| Crystal | Symmetry | System | Functional | Remark | Result |
|---|---|---|---|---|---|
| nickeline (NiAs) | P63/mmc | +2% equibiaxial strain in (0001), other strain components zero | DFT (PBEsol) | doubtful | average electron speed at the Fermi level 5.087 10⁵ m/s |
| NbTaMo2 | Cmmm | - | DFT (PBEsol) | doubtful | average electron speed at the Fermi level 6.170 10⁵ m/s |
| AuCu3-type YIn3 | Pm-3m | 6 GPa | PW91 | doubtful | average electron speed at the Fermi level 6.787 10⁵ m/s |
| NbC | P63/mmc | constrained to the NbN lattice | DFT (PBEsol) | doubtful | average electron speed at the Fermi level 4.437 10⁵ m/s |
| CsCl-type MgPd | - | ε_biax = -1% in the (001) plane | MS2 | doubtful | average electron speed at the Fermi level 6.143 10⁵ m/s; E(ε) − E(0) -3.645 meV atom⁻¹ |
| ordered RuGe0.5Si0.5 | P4/mmm | - | DFT (PBE) | - | average electron speed at the Fermi level 8.346 10⁵ m/s |
| CsIn | Fd-3m | - | DFT (PBEsol) | - | average electron speed at the Fermi level 3.370 10⁵ m/s; G_VRH 10.62 GPa; E_Hill 26.25 GPa; C11 31.41 GPa; C12 9.13 GPa; C44 10.28 GPa |
| D022 VAl3 | I4/mmm | [110] axis strained by -2.4%, remaining dimensions unchanged | DFT (PBEsol) | - | average electron speed at the Fermi level 2.179 10⁵ m/s; E(ε) − E(0) 8.607 meV atom⁻¹; uniaxial stress (+ tensile, − compressive) -8.300 GPa |
| AuLi | P63/mmc | - | DFT (r2SCAN) | doubtful | average electron speed at the Fermi level 8.127 10⁵ m/s |
| TaMo3 | P4/mmm | constrained to the WMo3 lattice | revPBE | - | average electron speed at the Fermi level 6.935 10⁵ m/s |
| AgSn | P-3m1 | - | BLYP | doubtful | average electron speed at the Fermi level 9.558 10⁵ m/s |
| hcp La | P63/mmc | - | DFT (PBE) | doubtful | average electron speed at the Fermi level 2.821 10⁵ m/s |
| cubic ReO3 | Pm-3m | ε_biax = -2.4% in the (001) plane | DFT (PBE) | - | average electron speed at the Fermi level 9.133 10⁵ m/s; E(ε) − E(0) 35.73 meV atom⁻¹; mean in-plane normal stress in the tension-positive convention -18.70 GPa |
| hexagonal NiTe | - | - | DFT (PBEsol) | doubtful | average electron speed at the Fermi level 4.827 10⁵ m/s |
| hexagonal close-packed Re | - | ε_biax = -3% in the (10-10) plane | LDA+SOC | doubtful | average electron speed at the Fermi level 4.716 10⁵ m/s |
| SrSi | Cmcm | - | DFT (r2SCAN) | doubtful | average electron speed at the Fermi level 3.677 10⁵ m/s |